Computed values

crystal; space group; case; theory; remark; result
monoclinic HfO2; P21/c; Ti on Hf's site next to interstitial H, net spin 0 μB at charge -1 and 1 μB at charge -2, in a metastable form at charge -1; HISS; "one charge is never the lowest (negative U); the pair isn't bound at some charges; such values missed their lab check"; "relaxation energy (charge -1, from the geometry of charge -2) 1.14 eV; Huang Rhys factor (charge -1, from the geometry of charge -2) 20; effective phonon energy (charge -1, along the -1/-2 configuration coordinate) 51 meV; relaxation energy (charge -2, from the geometry of charge -1) 1.20 eV; Huang Rhys factor (charge -2, from the geometry of charge -1) 22; effective phonon energy (charge -2, along the -1/-2 configuration coordinate) 48 meV"
4H-silicon carbide; -; vacancy–S defect pair (V_{Si}–S_{C}), hk configuration, Si(h) and C(k) sites, total magnetic moment 1 μ_B for q = +1 and 2 μ_B for q = 0; r2SCAN; "the spin is unsure; may be a broken-symmetry spin state; such values missed their lab check"; "relaxation energy (charge +1, from the geometry of charge 0) 0.28 eV; Huang Rhys factor (charge +1, from the geometry of charge 0) 4.4; effective phonon energy (charge +1, along the +1/0 configuration coordinate) 53 meV; relaxation energy (charge 0, from the geometry of charge +1) 0.25 eV; Huang Rhys factor (charge 0, from the geometry of charge +1) 4.0; effective phonon energy (charge 0, along the +1/0 configuration coordinate) 50 meV"
beta-gallium oxide; C2/m, monoclinic; P substitutional on O, at the O site with 3 Ga neighbors (average distance 1.91 Å), spin moment 1 μB in the 0 charge state and 0 μB in the -1 charge state; HSE06; "one charge is never the lowest (negative U); such values missed their lab check"; "relaxation energy (charge 0, from the geometry of charge -1) 1.08 eV; Huang Rhys factor (charge 0, from the geometry of charge -1) 34; effective phonon energy (charge 0, along the 0/-1 configuration coordinate) 26 meV; relaxation energy (charge -1, from the geometry of charge 0) 1.13 eV; Huang Rhys factor (charge -1, from the geometry of charge 0) 34; effective phonon energy (charge -1, along the 0/-1 configuration coordinate) 28 meV"
GaN (gallium nitride); -; vacancy–Al defect pair (V_{Ga}–Al_{Ga}), total magnetic moment 2 μB for q = -1 and 1 μB for q = -2; HISS; such values missed their lab check; "relaxation energy (charge -1, from the geometry of charge -2) 0.69 eV; Huang Rhys factor (charge -1, from the geometry of charge -2) 15; effective phonon energy (charge -1, along the -1/-2 configuration coordinate) 40 meV; relaxation energy (charge -2, from the geometry of charge -1) 0.73 eV; Huang Rhys factor (charge -2, from the geometry of charge -1) 15; effective phonon energy (charge -2, along the -1/-2 configuration coordinate) 43 meV"
α-alumina; R-3c, rhombohedral; Zr substitutional on Al, total magnetic moment 0 μB for q = +1 and 1 μB for q = 0; DD-r2SCAN; such values missed their lab check; "relaxation energy (charge +1, from the geometry of charge 0) 1.23 eV; Huang Rhys factor (charge +1, from the geometry of charge 0) 15; effective phonon energy (charge +1, along the +1/0 configuration coordinate) 75 meV; relaxation energy (charge 0, from the geometry of charge +1) 1.24 eV; Huang Rhys factor (charge 0, from the geometry of charge +1) 15; effective phonon energy (charge 0, along the +1/0 configuration coordinate) 73 meV"
wurtzite AlN; P63mc; C on Al's site, net spin 1 μB at charge -2 and 0 μB at charge -3, in a metastable form at charge -3; DD-r2SCAN; "it has rearranged away from the named sites; one charge is never the lowest (negative U); such values missed their lab check"; "relaxation energy (charge -2, from the geometry of charge -3) 1.33 eV; relaxation energy (charge -3, from the geometry of charge -2) 2.07 eV"
diamond cubic Si; Fd-3m; S on Si's site next to Se on Si's site, net spin 0 μB at charge +2 and 1 μB at charge +1; HSE06; such values missed their lab check; "relaxation energy (charge +2, from the geometry of charge +1) 0.02 eV; Huang Rhys factor (charge +2, from the geometry of charge +1) 0.90; effective phonon energy (charge +2, along the +2/+1 configuration coordinate) 25 meV; relaxation energy (charge +1, from the geometry of charge +2) 0.02 eV; Huang Rhys factor (charge +1, from the geometry of charge +2) 0.86; effective phonon energy (charge +1, along the +2/+1 configuration coordinate) 24 meV"
α-quartz silica; -; Zr–Ge defect pair (Zr_{Si}–Ge_{Si}), total magnetic moment 0 μB for q = 0 and 1 μB for q = -1; r2SCAN; "the same atoms are lower as another defect; the pair isn't bound at some charges; such values missed their lab check"; relaxation energy (charge 0, from the geometry of charge -1) 2.98 eV